SevenNet-l3i5 (machine-learned potential) predicts that Sr₂ThLi₂Se₅ (C2/m) has a formation energy of -1.73 eV/atom.
PET-MAD-S 1.6 (machine-learned potential) gives Na2InGaSe4 (I-4) a formation energy of -1.01 eV/atom.
r2SCAN+rVV10 predicts that Ru₂Pt (I4/mmm) has a formation energy of -0.02 eV/atom.
DFT (r2SCAN) gives CsNa₂BiBr₆ (R3) a formation energy of -1.58 eV/atom.
DFT (r2SCAN) gives Ca₂CN₂F₂ (P3̄m1) a formation energy of -2.43 eV/atom.
PET-OMat-S (machine-learned potential) predicts that GaAl₃N₂P₂ (P3m1) has a formation energy of -0.53 eV/atom.
DFT (r2SCAN) gives NaAlSe₂S (Cm) a formation energy of -0.78 eV/atom.
DFT (r2SCAN) predicts that Mg₅PdAl (P4/mmm) has a formation energy of -0.22 eV/atom.
DFT (PBEsol) predicts that BaCaMg₂ (P4/mmm) has a formation energy of -0.04 eV/atom.
SCAN predicts that PbCdSSe (R3m) (remark: doubtful: it includes the strain energy of another functional's geometry) has a formation energy of -0.59 eV/atom.
vdW-DF2 predicts that ZrHfO4 (I41/a) has a formation energy of -3.84 eV/atom.
DFT (r2SCAN) gives B₄NP₂As (Pm) a formation energy of -0.22 eV/atom.
hybrid DFT (HSE06) gives CdSnSb₂ (I4̄2d) a formation energy of -0.10 eV/atom.
DFT (r2SCAN) predicts that HfInSn (Cmcm) has a formation energy of -0.24 eV/atom.
rVV10 predicts that BaAs₂Te₄ (R3̄m) has a formation energy of -0.39 eV/atom.
rev-vdW-DF2 predicts that YRuZn₂ (I4/mmm) has a formation energy of -0.28 eV/atom.
DFT (LDA) gives Zr₅Zn (P4/mmm) (remark: doubtful: it includes the strain energy of another functional's geometry) a formation energy of -0.05 eV/atom.
hybrid DFT (HSE06) predicts that NiPdGaAl (F4̄3m) (remark: doubtful: it includes the strain energy of another functional's geometry) has a formation energy of -0.70 eV/atom.
DFT (LDA) predicts that LaYO₂ (R3̄m) has a formation energy of -3.07 eV/atom.
DFT (r2SCAN) predicts that HfZr₂C₂ (R3̄m) has a formation energy of -0.92 eV/atom.
PET-OMAD-S (machine-learned potential) gives Mg₂NbN₃ (C2/c) a formation energy of -1.14 eV/atom.
AM05 predicts that Sr₃La₄O₉ (R3) (remark: doubtful: it includes the strain energy of another functional's geometry) has a formation energy of -3.03 eV/atom.
MACE-MPA-0+D3(BJ) (machine-learned potential) gives NaIrS₂ (R3̄m) a formation energy of -0.79 eV/atom.
vdW-DF-C09 gives CaMg₂H₆ (P4/mmm) a formation energy of -0.42 eV/atom.